Simulation summary

Rb2NaLiTe2 (P-4m2) by DD-r2SCANH → computed lowest direct bandgap 3.935 eV
zinc-blende GaN, [111] axis strained uniaxially by +0.75% by r2SCAN+D3(BJ) → computed lowest direct bandgap 2.242 eV [experiment: unstrained GaN (zincblende, F-43m): band gap 3.3 eV (0 K, direct)]
MgZn2Se2Te (Cmc21) by r2SCAN → computed lowest direct bandgap 1.646 eV
Ga$_4$SiGe$_3$O$_{14}$ (R$\bar{3}$m), at the lattice parameters of In$_4$SiGe$_3$O$_{14}$ by SCAN+rVV10 → computed lowest direct bandgap 0.733 eV